Computed values

Task: estimate the DFT (PBEsol) result for Fe substituting for Cu in Ni3Cu in P4/mmm (1 in 8).
Answer: lattice constant a 2.468 Å, lattice constant c 6.958 Å, mean distance from the doped site to its 12 nearest neighbours 2.477 Å and change in volume per atom -0.004 %

Q: What does r2SCAN meta-GGA give for a neutral Cr-on-Pt antisite in CrMn2Pt in P4/mmm (32-atom cell, from the pure elements) (remark: doubtful: the cell may not be fully relaxed)?
A: The formation energy is 1.20 eV.

Q: What does HSE06 hybrid DFT give for the (1 0 0) surface of TiHf2N in Immm (11.3 Å thick) (remark: doubtful: it includes the strain energy of another functional's geometry)?
A: The surface energy is 2.62 J/m2.

Q: What does mBEEF give for Mg2NiAg in P4/mmm?
A: The density of states within about 0.2 eV of the Fermi level is 0.452 states/eV per atom and the mean Fermi velocity is 6.480 10⁵ m/s.

Q: What does r2SCAN meta-GGA give for Cr9W4 in R-3m?
A: The formation energy is 0.28 eV/atom.

Task: estimate the DFT (PBEsol) result for Ni substituting for Pt (next to 3 Co, 3 Cu and 6 Pt) in Co2Pt2Cu3 in R3m (25% Ni).
Answer: density of states within about 0.4 eV of the Fermi level 0.893 states/eV per atom, spin polarisation near the Fermi level -57.54 %, net spin moment of the cell 7.337 μB and largest spin moment on one atom 1.741 μB

Q: What does DFT (PBEsol) give for the (110) surface of Y3RuNi2 in P4/mmm (9.4 Å film)?
A: The surface energy is 1.39 J/m2.

Q: What does r2SCAN meta-GGA give for Rb substituting for K in K2CoS2 in Ibam (1 in 12) (remark: not the ground state)?
A: The net spin moment of the cell is 18 μB and the largest spin moment on one atom is 2.426 μB.

Task: estimate the HSEsol result for As substituting for Sn (site 2 of 2) in Sn3Te4 in R-3m (1 in 12).
Answer: density of states within about 0.4 eV of the Fermi level 0.423 states/eV per atom

Task: estimate the r2SCAN meta-GGA result for ordered Hf0.8Ti0.2N in I4/m.
Answer: lattice constant a 7.084 Å, lattice constant c 4.483 Å, density 12.28 g/cm³, mean distance to the nearest neighbour 2.221 Å and shortest distance between two atoms 2.216 Å

Q: What does BLYP give for As substituting for Mn in MnCo2Ge in Fm-3m (12.5% As)?
A: The density of states within about 0.4 eV of the Fermi level is 0.413 states/eV per atom, the spin polarisation near the Fermi level is 42.08 %, the net spin moment of the cell is 38.06 μB and the largest spin moment on one atom is 3.102 μB.

Task: estimate the DFT-LDA result for Lu substituting for Ca in CaCdC2O6 in R-3 (1 in 4) (remark: doubtful: it includes the strain energy of another functional's geometry).
Answer: substitution energy 1.11 eV

Task: estimate the HISS result for Sc4In2O in I4/mmm.
Answer: density of states within about 0.4 eV of the Fermi level 0.330 states/eV per atom

Q: What does DFT (PBEsol) give for the (1 0 0) surface of InPS2Se2 in C2 (5.9 Å thick)?
A: The electron affinity is 4.56 eV.

Task: estimate the DFT (PBEsol) result for Na3KOBr2 in Immm.
Answer: formation energy -1.47 eV/atom

Task: estimate the r2SCAN+rVV10 result for a neutral niobium vacancy in TiNb2Ba3O9 in P-3m1 (30-atom host supercell, chemical potentials taken from the elemental phases) (remark: doubtful: it includes the strain energy of another functional's geometry).
Answer: formation energy 6.15 eV